Q: What does a search for hops corrected in HSE06 (with a learned potential, which alone relaxed some or all structures) give for scheelite-type BaMoO4 in I41/a?
A: The lowest barrier to long-range interstitial Cu migration with the HSE06 hybrid functional is 0.567 eV.

Q: What does a search for hops corrected in HSE06 (with a learned potential, which alone relaxed some or all structures) give for weberite-type Ca2Sb2O7?
A: The lowest barrier to long-range interstitial Cu migration with the HSE06 hybrid functional is 0.865 eV.

Task: estimate the a search for hops corrected in HSE06 (with a learned potential, which alone relaxed some or all structures) result for Y3IrO6 in R-3 (remark: here with no correction for the supercell's size).
Answer: lowest barrier to long-range interstitial Cu migration with the HSE06 hybrid functional 1.943 eV

Task: estimate the HSE06 (on a learned potential's structures, which DFT didn't relax again where its forces were small, with any size correction from that potential's own relaxations, and in HSE06's lattice) result for MnZrO3 in R3c.
Answer: lowest barrier to long-range interstitial Cu migration with the HSE06 hybrid functional 0.234 eV

Task: estimate the HSE06 (on a learned potential's structures, which DFT didn't relax again where its forces were small, with any size correction from that potential's own relaxations, and in HSE06's lattice) result for La1 O9 V3 in P2_1/m.
Answer: lowest barrier to long-range interstitial Cu migration with the HSE06 hybrid functional 0.344 eV

Task: estimate the HSE06 (on a learned potential's structures, which DFT didn't relax again where its forces were small, with any size correction from that potential's own relaxations, and in HSE06's lattice) result for Al3SiCN3 in Pm.
Answer: lowest barrier to long-range interstitial Cu migration with the HSE06 hybrid functional 0.969 eV

Task: estimate the a search for hops corrected in HSE06 (with a learned potential, which alone relaxed some or all structures) result for Ba3 Nb4 O12 in P4/mmm (ion: Cu, by: interstitial, directions: 1) (remark: here with no correction for the supercell's size).
Answer: lowest barrier to long-range interstitial Cu migration with the HSE06 hybrid functional 0.314 eV

Task: estimate the a search for hops corrected in HSE06 (with a learned potential, which alone relaxed some or all structures) result for orthorhombic CaHfO3.
Answer: lowest barrier to long-range interstitial Cu migration with the HSE06 hybrid functional 0.51 eV

Task: estimate the HSE06 (on a learned potential's structures, which DFT didn't relax again where its forces were small, with any size correction from that potential's own relaxations, and in HSE06's lattice) result for Cr1 Li1 Mg6 O8 in P4/mmm (ion: Cu, by: interstitial, directions: 1).
Answer: lowest barrier to long-range interstitial Cu migration with the HSE06 hybrid functional 2.08 eV

Q: What does HSE06 (on a learned potential's structures, which DFT didn't relax again where its forces were small, with any size correction from that potential's own relaxations, and in HSE06's lattice) give for orthorhombic Ba2In2O5?
A: The lowest barrier to long-range interstitial Cu migration with the HSE06 hybrid functional is 0.876 eV.

Q: What does a search for hops corrected in HSE06 (with a learned potential, which alone relaxed some or all structures) give for cubic SrTiO3 in Pm-3m?
A: The lowest barrier to long-range interstitial Cu migration with the HSE06 hybrid functional is 1.242 eV.

Task: estimate the HSE06 (on a learned potential's structures, which DFT didn't relax again where its forces were small, with any size correction from that potential's own relaxations, and in HSE06's lattice) result for Ga2 O5 Ti1 in Cmcm (remark: here with no correction for the supercell's size).
Answer: lowest barrier to long-range interstitial Cu migration with the HSE06 hybrid functional 1.114 eV

Q: What does HSE06 (on a learned potential's structures, which DFT didn't relax again where its forces were small, with any size correction from that potential's own relaxations, and in HSE06's lattice) give for As2 Co1 O6 in P-31m?
A: The lowest barrier to long-range interstitial Cu migration with the HSE06 hybrid functional is 0.183 eV.

Q: What does a search for hops corrected in HSE06 (with a learned potential, which alone relaxed some or all structures) give for Ba1 Ge1 O6 Te1 in P312 (ion: Cu, by: interstitial, directions: 1) (remark: here with no correction for the supercell's size)?
A: The lowest barrier to long-range interstitial Cu migration with the HSE06 hybrid functional is 0.561 eV.

Task: estimate the HSE06 (on a learned potential's structures, which DFT didn't relax again where its forces were small, with any size correction from that potential's own relaxations, and in HSE06's lattice) result for wolframite-type MnMoO4 in P2/c.
Answer: lowest barrier to long-range interstitial Cu migration with the HSE06 hybrid functional 0.284 eV

Q: What does a search for hops corrected in HSE06 (with a learned potential, which alone relaxed some or all structures) give for Pt2In2O7 in Fd-3m?
A: The lowest barrier to long-range interstitial Cu migration with the HSE06 hybrid functional is 1.98 eV.